Computed values

DFT-r2SCAN run on lithium tellurate (space group P4₁22, #91) finished: total magnetic moment per atom = 0.00 Bohr magnetons per atom
DFT-r2SCAN run on BaCdTl₃ (space group I4mm, #107) finished: bulk modulus K = 32 GPa
r2SCAN+U run on MgNiSi₂O₆ (space group C2/c, #15) finished: maximum local moment m_max = 1.72 μB, saturation magnetization = 0.00 T, lowest energy among non-FM spin configurations, referenced to FM = -1 meV per magnetic atom
GW (G₀W₀@r2SCAN) run on Sr₂Hf₃O₈ (space group C2/m, #12), start: r²SCAN finished: theoretical bandgap = 6.75 eV
DFT-r2SCAN run on KNaTeO3 (space group P-3) finished: cell volume per atom = 17.9 Å3/atom
r2SCAN+rVV10 run on CaFe2O4-type BaLa₂O₄ (100) finished: E_surf = 0.97 J m⁻²
r2SCAN+rVV10 run on InSn₂S₄ (space group P2₁/m, #11) finished: cell volume per atom = 22.6 Å3/atom
r2SCAN+rVV10 run on LiSbF6 (space group R-3) finished: modulus of rigidity (G) = 24 GPa, Young modulus = 56 GPa
DFT-HSE06 run on In₂SnO₅ (space group Cmc2₁, #36) finished: cell volume per atom = 14.0 Å3/atom
r2SCAN+rVV10 run on VSe₅ (space group P1̄, #2), spin-restricted finished: theoretical direct band gap = 0.71 eV
r2SCAN for the defects, against the other code's G0W0 band edges run on Ba₃In₂O₆ (space group I4/mmm, #139) finished: p-type Fermi-level pinning energy relative to the G₀W₀ valence band maximum = 1.00 eV, n-type dopability limit EC − EF (EC from one-shot GW) = -0.38 eV
DFT-r2SCAN run on tetragonal neodymium vanadate finished: modulus of rigidity (G) = 43 GPa, Young modulus = 115 GPa